Computed values

r2SCAN+rVV10 run on cubic AlTa3 in Pm-3n, #223 finished: bulk modulus = 189 GPa
r2SCAN+rVV10 run on orthorhombic NbNaO3(100) in Pmc21, #26 finished: ionization potential = 5.52 eV
r²SCAN run on orthorhombic Co2YGeC in Cmcm, #63 finished: density = 7.17 g/cm³, energy above competing phases = -9 meV/atom, cohesive energy = 5.46 eV/atom, states at Fermi level = 0.32 per eV per atom
OFR2 run on C15 CaNi2 in Fd-3m finished: volume = 14.8 Å³/atom
the study of adsorption in HSE06+D4 (starting from r2SCAN's structures) run on tetragonal Zn4CuRh3(100) in I4/mmm, #139 finished: adsorption energy of H by HSE06+D4 = -0.69 eV, adsorption energy of CH3 by HSE06+D4 = 0.67 eV, adsorption energy of H less that of CH3 by HSE06+D4 = -1.36 eV
r²SCAN run on tetragonal MnMoV6 in P4/mmm, #123 finished: shear modulus = 36 GPa, Young's modulus = 99 GPa
r²SCAN run on tetragonal SnTh2N2 in I4/mmm, #139 finished: formation energy = -1.54 eV/atom
r²SCAN run on monoclinic Ga4In2O9 in C2/m, #12 finished: density = 6.17 g/cm³, energy above competing phases = 9 meV/atom, cohesive energy = 4.78 eV/atom
r²SCAN run on Sc5MgCo4 in P4/mmm finished: energy of the cheapest swap of two unlike atoms = 1.23 eV
r²SCAN run on tetragonal Hf7MnBa16O32 in P4/mmm, #123 finished: shear modulus = 62 GPa, Young's modulus = 157 GPa
r²SCAN run on tetragonal Cu2SrSb2 in I4/mmm, #139 finished: density = 6.61 g/cm³, energy above competing phases = 49 meV/atom, cohesive energy = 3.39 eV/atom, states at Fermi level = 0.35 per eV per atom
r²SCAN run on hexagonal Cu7Pd6 in P63/mmc, #194 finished: magnetic moment = 0.00 μB/atom
DD-r2SCANH with spin-orbit coupling run on orthorhombic Ge2SiSe6 in Ibam, #72 finished: calculated band gap = 2.02 eV
rev-vdW-DF2 run on rhombohedral TaBSe in R-3m, #166 finished: magnetic moment = 0.00 μB/atom
r2SCAN+rVV10 run on hexagonal Al2CuAgO4 in P-6m2, #187 finished: density = 5.79 g/cm³, energy above competing phases = 32 meV/atom, cohesive energy = 5.55 eV/atom
HSE06 run on trigonal Bi4GeTe6S in P-3m1, #164 (remark: without spin-orbit coupling) finished: calculated band gap = 0.76 eV